Computed values

According to DFT-HSE06, Ga3Al3P4Sb2 (P3m1) has a volume per atom of 23.2 Å^3/atom.

According to DFT-PBEsol, TlIF6 (R-3m) has a hole conductivity effective mass (directional harmonic mean) of 4.148 m_e and a median energy of optical excitations of 7.599 eV.

At the DFT-HSE06 level, Ca8Bi3AsO2 (Amm2) shows an a of 6.622 Å, a cell parameter along the b axis of 6.622 Å, a c of 16.50 Å, a mass per unit volume of 4.841 g cm⁻³ and a mean nearest-neighbour (NN) spacing of 2.674 Å.

According to mBEEF, Sc2CrNi9 (P4/mmm) (remark: doubtful: the run may have ended in a false, metastable or unconverged electronic or spin state) has a net spin moment of 0.18 Bohr magnetons per atom.

According to MACE-MPA-0 (machine-learned potential), BaAgNiAl5 (C2/m) has a Voigt–Reuss–Hill shear modulus of 39.66 GPa, a modulus of elasticity (Hill average) of 100.3 GPa, an ω_max(Γ) of the simulation cell of 407.1 cm⁻¹, an E − E(Imm2 ordering) of -15.23 meV/atom, a Voigt-Reuss-Hill Poisson ratio ν_VRH of 0.264 and an aggregate compressional wave velocity VP of 5.170 km/s.

According to PET-OMAD-S (machine-learned potential), BaCaTe2 (P4/mmm) (on the lattice of BaSrTe2) has a Voigt–Reuss–Hill shear modulus of 17.47 GPa, a modulus of elasticity (Hill average) of 42.97 GPa, an elastic stiffness c11 of 48.76 GPa, an elastic stiffness c12 of 23.09 GPa, an elastic stiffness c13 of 7.95 GPa and an elastic stiffness c33 of 63.00 GPa.

At the EAM (force field) level, Ti2Co4Al3 (P-3m1) shows a softest optical mode frequency at q = 0 (negative if unstable) of 64.10 cm⁻¹.

At the DFT-r2SCAN level, ordered Hf0.5Zr0.5ZnGa2 (I4/mmm) (+1% (110) biaxial strain) shows an a of 5.742 Å, a c of 8.032 Å, a mass per unit volume of 8.520 g cm⁻³, a mean nearest-neighbour (NN) spacing of 2.844 Å, a shortest Hf nearest-neighbour distance of 2.844 Å and a first-shell Hf bond distance (max.) of 2.871 Å.